{"formula": "baddeleyite-type HfO2", "case": "sulfur-calcium pair (SO–CaHf), charge -1, spin 1/2, on the O site with 3 Hf at a mean 2.08 Å, about C1 symmetry, nucleus: O with 3 Hf at 2.09 to 2.20 Å and 1 Ca at 2.35 Å, 2.94 Å from the atom with the most spin", "xc": "r2SCAN on HSE06 geometries", "remark": "this charge is never the stable one", "¹⁷O nuclear quadrupole coupling e²Qq/h [MHz]": 0.67, "atomic spin population (Voronoi partitioning) [electrons]": 0.040}
{"formula": "alpha-aluminium oxide", "case": "bismuth on the aluminum site, charge -1, spin 1/2, about C3 symmetry, nucleus: O with 3 Al at 1.81 to 1.91 Å and 1 Bi at 2.14 Å, 2.14 Å from the atom with the most spin, mean of 3 alike", "xc": "r2SCAN on HSE06 geometries", "¹⁷O nuclear quadrupole coupling e²Qq/h [MHz]": -2.18, "atomic spin population (Voronoi partitioning) [electrons]": 0.027}